Calculated properties

r2SCAN on rescaled PBEsol geometries predicts that a freestanding (11-20) thin film (t = 0.74 nm) of Co in No. 194 (thickness of 6 atomic planes) (remark: this method missed its lab check on elements' work functions) has a work function Φ of 4.45 eV. HSE06-D3(BJ)//r2SCAN+rVV10 predicts that the etch step (*Si)2SiCl2 + F2(g) → (*Si)SiCl2F + *SiF (F2 breaking the Si-Si back bond; once the site has reacted with 1 Cl2) on Si(111), with one Cl on each top Si atom (1.15 nm² cell) (remark: not checked against measurements; an adsorbed atom starts beneath the surface; includes the strain of a crowded layer; other bonds change too) has a ΔE<sub>rxn</sub> (separated reactants → product) of -7.16 eV. DFT-r2SCAN gives an O atom (neighbours Ga at 1.82 Å (which has 4 O), Zn at 1.87 Å (4 O), Zn at 1.98 Å (4 O); 2.62 Å from the defect) at interstitial H (charge 0; as H on metal; nearest metals Zn at 1.8 Å, Zn at 1.8 Å, Zn at 3.4 Å, Zn at 3.4 Å and Ga at 3.5 Å) in underdense amorphous InGaZnO<sub>4</sub> of density 5.53 g/cm³ (remark: a learned potential made the glass; this form is never the stable one in HSE06) an isotropic component of the ¹⁷O hyperfine tensor of -24.2 MHz, a ¹⁷O HFC tensor principal value of least magnitude of -10.4 MHz, a principal ¹⁷O hyperfine coupling constant of intermediate magnitude of -10.6 MHz and a principal value of A(¹⁷O) with the largest magnitude of -51.6 MHz. DD-RSH-CAM predicts that a N atom occupying an As lattice site (N<sub>As</sub>) in As1 In1 has a nearest-neighbour distance d<sub>NN</sub> of N (neighbour: In), charge 0 of 2.27 Å and an off-centre displacement of the N atom at charge 0 of 0.01 Å. PBEsol on r2SCAN+rVV10 geometries predicts that TiO<sub>2</sub>:Mg,Sb (rutile, 1 Mg_Ti + 2 Sb_Ti in 8 f.u.) (energetically preferred among the configurations studied, free of stress, space group No. 44 (Imm2), a ≤ b (ideal rutile host axes)) (remark: this method missed its lab check) has an optical dielectric constant ε<sub>opt</sub> (E ∥ a) of 5.67, a high-frequency relative permittivity ε<sub>∞</sub> in the b direction of 5.67 and an optical dielectric constant along the c axis of 6.33. PBE0-D3(BJ)//ωB97X-D3(BJ) predicts that the gas-phase dissociative ionization e⁻ + Co(acac)2 → Co(acac)⁺ + acac + 2 e⁻ (acac: acetylacetonato) (remark: not checked against measurements) has a thermodynamic threshold energy at 0 K of 11.05 eV. RPBE on rescaled r2SCAN geometries predicts that a free-standing wire, 1.53 nm across and running along [110], of Al1 Ir1 in No. 221 (58 atoms per unit cell, composition Al<sub>29</sub>Ir<sub>29</sub>) (remark: this method missed its lab check on elements' work functions) has a work function Φ of 4.38 eV. transition-state theory on r2SCAN+rVV10 predicts that the reaction Mo(CO)6 → Mo(CO)5* + CO on a-SiO<sub>2</sub> (F coverage: 4.1 nm⁻²) (supercell area 1.45 nm², p<sub>gas</sub> = 10 Pa) (remark: this method missed its lab check on sticking probabilities; one patch of a glass that a learned potential made; the saddle may be that of another motion; the slab has a lower form) has an Arrhenius activation energy of the reaction from the adsorbed state at 250 °C of 1.59 eV, a lg(A/s⁻¹) for the forward reaction of the adsorbed reactant, T = 250 °C of 14.4, a common logarithm of the forward reaction rate coefficient (per second, from the adsorbed state) at 250 °C of -1.0, a decadic logarithm of the reverse reaction rate constant, k in s⁻¹, at 250 °C of 10.9 and a log10 of the reactive uptake coefficient at 250 °C of -12.9. PW6B95-D3(BJ)//ωB97X-D3(BJ) predicts that the reactant complex of the gas-phase protolysis TaF5 + (CH3)3CNH2 → Ta((CH3)3CNH)F4 + HF (singlet) (remark: not checked against measurements) has an enthalpy relative to the separated reactants at 298 K of -142.4 kJ mol⁻¹. harmonic transition-state theory on rev-vdW-DF2 predicts that the reaction Ti(C<sub>2</sub>H<sub>4</sub>)Cl<sub>3</sub>* → TiCl<sub>3</sub>* + C<sub>2</sub>H<sub>4</sub>* on Al-terminated γ-TiAl(110) (remark: this method missed its lab check on barriers) has a log10 of the rate constant of the forward reaction in s⁻¹ at 200 °C of 6.9, a log10 of the rate constant of the forward reaction in s⁻¹ at 300 °C of 8.0, a log10 of the rate constant of the forward reaction in s⁻¹ at 400 °C of 8.8 and a lg(k<sub>rev</sub>/s⁻¹) at 300 °C, site-normalised, unit coverages of 11.9. B2GP-PLYP-D3(BJ)//ωB97X-D3(BJ) predicts that gaseous SiHBr2I (name: dibromoiodosilane) has a vertical IP of 9.92 eV and an adiabatic ionization energy of 9.63 eV. r2SCAN-D4/SMD//B3LYP-D4 with 12 explicit outer waters predicts that the dissociation of aqueous [WO<sub>2</sub>Cl(OH)(H<sub>2</sub>O)<sub>2</sub>] into H⁺ and [WO<sub>2</sub>Cl(OH)<sub>2</sub>(H<sub>2</sub>O)]⁻ (remark: the same calculation in ωB97M-V/SMD missed its lab check; the method's mean absolute error on like measurements is 2.6 log units) has a pKa value at 25 °C of -0.2. DFT (LDA) predicts that wz-Al<sub>0.83</sub>Sc<sub>0.17</sub>N with a cation-site In concentration of 4.17% (cell relaxed to zero stress, single Al<sub>38</sub>Sc<sub>8</sub>In<sub>2</sub>N<sub>48</sub> SQS, all units switched together via the layered hexagonal phase) (remark: not checked against measurements) has a switching barrier E<sub>b</sub> of 138.1 meV per formula unit, a total energy change on polarization reversal with the dopant configuration frozen of 0.7 meV per formula unit and a spontaneous polarisation along c, taken as half the switched charge of 124.5 μC/cm2. r2SCAN+rVV10 gives adsorption structure of SF<sub>6</sub> on bare, non-hydroxylated m-HfO<sub>2</sub>(-111) (intact molecule, surface coverage 0.76 nm^-2) a shortest bond from adsorbate F to surface Hf of 2.63 Å and a largest change in S–F bond distance upon adsorption of 0.028 Å. DFT-r2SCAN predicts that the 72 Ga atoms in amorphous Ga<sub>2</sub>O<sub>3</sub> (a-Ga<sub>2</sub>O<sub>3</sub>) (defect-free, melt-quenched sample 4) (remark: such values missed their lab check; a learned potential made the glass) has a mean abs(C_Q) of Ga-71 over all sites of 16.0 MHz, a mean absolute ⁷¹Ga C_Q of the 34 GaO4 sites of 16.1 MHz, a mean absolute ⁷¹Ga C_Q of the 33 GaO5 sites of 16.2 MHz and a mean absolute ⁷¹Ga C_Q of the 5 GaO6 sites of 15.3 MHz. rev-vdW-DF2//r2SCAN+rVV10 predicts that AlCl3 adsorbed on Ge(110), with one H on each top Ge atom (coverage 0.74 per nm², intact) (remark: not checked against measurements) has an E<sub>ads</sub> (vs. ½ Al<sub>2</sub>Cl<sub>6</sub>) of -0.09 eV. DFT-PBEsol gives S substituting for Ti at the coincidence interface of C54 TiSi2(001) with bcc Ta(110) (1.18 nm²/solute atom, surface cells 6:15, twist θ = 10.7°, ε(Ta) = 1.6% and 0.2%, a < b < c) (remark: the same calculation in r2SCAN missed its lab check; an idealized interface, with no sites tried inside the Ta; the conductor would break within itself first) a Rice-Wang change in work of separation per solute atom, solute on the Ta fracture surface (negative if embrittling) of -3.08 eV. DFT-r2SCAN predicts that L12 LaSn3 in Pm-3m (remark: not checked against measurements; the lattice has imaginary phonons at 295 K in one or more functionals) has a fraction of the Fermi surface area on open sheets of 84 %, a S<sub>h</sub>,closed/S<sub>FS</sub> (area ratio, closed hole pockets to total Fermi surface) of 7 % and a S<sub>e</sub>,closed/S<sub>FS</sub> (area ratio, closed electron pockets to total Fermi surface) of 8 %. scalar-relativistic MP2 predicts that an isolated neutral C–W atom pair (lowest state found, referenced to the free atoms) (remark: not checked against measurements) has an interaction energy at a separation of 0.5 Å of 671.9 eV, an interaction energy at a separation of 0.6 Å of 372.8 eV and an interaction energy at a separation of 0.7 Å of 212.6 eV. RPBE gives Al in Fm-3m (under a constant hydrostatic pressure of 8 GPa, in tension along [100], other stresses relaxed, stress and strain counted from the hydrostatic state) a true stress at 15% tensile strain of 12.4 GPa. DFT-HSE06 gives near-interface oxygen vacancy in a-HfO<sub>2</sub>/a-InGaZnO<sub>4</sub> (2.8 Å from interface 2 in a-InGaZnO<sub>4</sub>, coordinated by 1 Ga, 2 In and 1 Zn) (remark: one site in one model; the defect moves or rebonds away from this site) a net spin polarization N↑ − N↓ in charge state +2 of 0.00 μ_B and a min. Ga-In distance across vacancy (charge state +2) of 3.19 Å. transition-state theory on r2SCAN+rVV10 gives a single Mo adatom on the W(110) surface whose outermost layer is one-quarter Au (remark: not checked against measurements; the added element's arrangement is assumed; the prefactor is assumed, and may be tenfold off) a k<sub>ex</sub> per path, adatom ↔ surface atom (T = 25 °C) of 0.00019 s⁻¹, a k<sub>ex</sub> per path, adatom ↔ surface atom (T = 100 °C) of 0.39 s⁻¹, a k<sub>ex</sub> per path, adatom ↔ surface atom (T = 250 °C) of 2300 s⁻¹ and a k<sub>ex</sub> per path, adatom ↔ surface atom (T = 400 °C) of 290000 s⁻¹. DFT (LDA) gives the alpha-PbO<sub>2</sub>-type polymorph of TiO<sub>2</sub> with 1 barium and 2 tantalum co-substituted for titanium in every 16 formula units (stress-free, lowest-energy arrangement identified) (remark: the same calculation in r2SCAN+rVV10 missed its lab check; the rutile cell is partly reconstructed; the rutile cell can't hold a distortion that may lower it; the α-PbO2-type cell is partly reconstructed; these methods wrongly put other TiO2 phases below rutile; the α-PbO2-type cell's phonons weren't tested) a ΔE vs. rutile of -106.6 meV per formula unit. r2SCAN-D4//PBE0-D3(BJ) predicts that the gas-phase reaction Hf(hmds)(OMe)3 → Hf(OMe)3 + hmds (hmds: bis(trimethylsilyl)amido) (remark: not checked against measurements) has a BDE at 298 K of 440.4 kJ mol⁻¹. DFT-r2SCAN gives the 18 O atoms (those within 4 Å of the defect) at an O vacancy holding two H (charge 0; as two H on metals; the missing O was bonded to 2 Ga and 1 Zn; nearest metals Ga at 1.8 Å, Zn at 1.9 Å, Ga at 2.2 Å, Zn at 3.2 Å and Ga at 3.2 Å) in amorphous gallium zinc oxide with an atomic Ga:Zn ratio of 1:1 (remark: not checked against measurements; a learned potential made the glass) an initial-state contribution to the mean oxygen 1s binding-energy shift from the same atoms in the absence of the defect of -0.13 eV. RPBE//rev-vdW-DF2 gives the reaction Al(CH3)3* → Al(CH3)2* + CH3* on Al/Ni-terminated NiAl(110) precovered with 0.6 iPr-amd per nm² (1.64 nm² cell, iPr-amd: N,N'-diisopropylacetamidinate) (remark: the clean surface's cell may differ in width) a transition-state destabilization relative to the clean surface, both energies referenced to the gas (positive = less stable) of 0.17 eV. PBEsol on rescaled r2SCAN geometries gives H trapped at a vacancy of N in VN in P-6m2 (remark: not checked against measurements) a base-10 logarithm of the number of vacancies per host atom needed to bind half of the hydrogen atoms at 100 °C of -14.8, a base-10 logarithm of the number of vacancies per host atom needed to bind half of the hydrogen atoms at 400 °C of -8.4 and a base-10 logarithm of the number of vacancies per host atom needed to bind half of the hydrogen atoms at 800 °C of -5.5. r2SCAN with semicore states predicts that an O atom (bonded to 4 Zn at 1.91 to 2.02 Å) in non-crystalline In–Ga–Zn oxide with [In]:[Ga]:[Zn] = 1:3:6 (defect-free, melt-quenched sample 3) (remark: such values missed their lab check; a learned potential made the glass) has a C_Q(¹⁷O) of -1.80 MHz. DFT-r2SCAN gives Rh substituting for Ru at the (10-11) coherent twin boundary in Ru in No. 194 a Q<sub>Bader</sub> of Rh on the tighter site of the fault plane of -0.24 e, a first-neighbour distance of Rh at the tighter site in the fault plane of 2.547 Å, a Bader charge of Rh far from the fault of -0.23 e, a Rh nearest-neighbour distance far from the fault plane of 2.655 Å and a relaxation volume Ω<sub>rel</sub> in the bulk-like region distant from the fault of 0.2 Å3. DFT (LDA) gives wurtzite AlN with Ca on 8.33% of the cation sites and O on 8.33% of the anion sites (unstressed, disorder represented by a single Al<sub>44</sub>Ca<sub>4</sub>N<sub>44</sub>O<sub>4</sub> quasirandom cell) (remark: the same calculation in r2SCAN+rVV10 missed its lab check) a high-frequency relative permittivity ε<sub>∞</sub> perpendicular to c of 4.48 and an ε<sub>∞</sub> parallel to c of 4.68. r2SCAN+rVV10 predicts that the reaction Mo(cht)(CO)3 → Mo(cht)(CO)2* + CO (Mo(cht)(CO)3 = tricarbonyl(cycloheptatriene)molybdenum) at a full inhibitor layer of bis(dimethylamino)dimethylsilane (bound by SiMe2(NMe2)2 + H* → SiC4H12N* + C2H7N; 1.8 per nm²), less one molecule per cell, on amorphous Al2O3 with 7.2 OH per nm² (1.11 nm² cell) (remark: one patch of a glass that a learned potential made; the slab has a lower form) has a Mo–O distance between the reacting atoms in the transition state of 2.32 Å and a Mo–C distance between the reacting atoms in the transition state of 2.59 Å. DFT-r2SCAN gives an O-O dimer formed by self-trapped holes (peroxide, defect charge +2) in an amorphous oxide with cation ratio In:Ga:Zn = 10:1:1 (localized within a few Å of an O site at the valence band maximum, originally coordinated by one Zn (1.91 Å) and two In (2.09, 2.11 Å)) (remark: a learned potential made the glass; not checked against measurements, and a related check on crystals missed; one site in one model; the holes would rather be in the valence band) a (0/2+) thermodynamic transition level below the conduction band edge of 1.03 eV and a (0/2+) thermodynamic transition level above the valence band edge of -0.04 eV.